First-principles data

## K₂TiRuO₆ in Fm-3m, #225, neutral potassium monovacancy, 40-atom supercell, referenced to the pure elements
PBEsol results
formation energy E_f: 3.8 eV

## GdNbO4 in I41/a, (101) surface, 4.7 Å film
HISS results
IP: 6.7 eV

## Be₂Zn₃S₃Se₂ in R3m, #160, neutral beryllium monovacancy (next to 3 S and 1 Se), 40-atom supercell, referenced to the pure elements
PET-OMat-S (machine-learned potential) results
formation energy E_f: 3.4 eV

## Bi2Se3O10 in C2/c, Mg substituting for Bi, 1 in 4
OFR2 results
net spin magnetisation per cell: 1 μ_B
largest on-site spin moment: 0.214 μ_B

## AuCu₂SiS₄ in I-42m, #121
r2SCAN+SOC results
DOS near EF (about ±0.2 eV): 0.653 states/eV per atom

## LaAu₇Zn₅ in C2, #5, neutral gold monovacancy (next to 9 Au, 1 La and 4 Zn), simulation box of 26 atoms
r2SCAN results
average displacement of first-nearest-neighbor atoms away from the defect site: -0.029 Å
max. displacement of host atoms: 0.141 Å

## A15 V₃Ir
r2SCAN+rVV10 results
DOS near EF (about ±0.4 eV): 0.728 states/eV per atom

## AuCu2Sn3 in P63/mmc, neutral Au vacancy, 36-atom cell
HSE06 results
DOS near EF (about ±0.4 eV): 0.276 states/eV per atom

## LaYAl₂ in Fm-3m, #225, nickel substitutional on aluminum, 1 in every 16 substituted
LDA results
remark: doubtful: it includes the strain energy of another functional's geometry
energy of substitution: 1.1 eV

## AgHS(110) in Ama2, #40, 8.6 Å slab
r2SCAN results
electron affinity: 3.6 eV

## SrMgAgAl₂(010) in Imm2, #44, 6.8 Å slab
PBEsol results
DOS near EF (about ±0.2 eV): 0.660 states/eV per atom

## SnGeBi₂Se₅ in Cm, #8
PET-OMAD-S (machine-learned potential) results
volume per atom: 28 Å³/atom

## ordered Zr₂.₅Ti₂.₅Ge₃ in Amm2, #38, neutral germanium-on-titanium antisite (8-fold site), 32-atom supercell, referenced to the pure elements
PET-OMat-S (machine-learned potential) results
formation energy E_f: 1.9 eV

## Ba₂Au₅Ag₅ in Pmmm, #47, neutral silver monovacancy (next to 3 Ag and 5 Au), 24-atom supercell, referenced to the pure elements
MACE-MPA-0 (machine-learned potential) results
formation energy E_f: 0.7 eV

## SrNiO₃ in P6₃mc, #186
PBEsol results
volume per atom: 12 Å³/atom

## SnGeSi₅C in I-4, #82
PBEsol results
B0: 100 GPa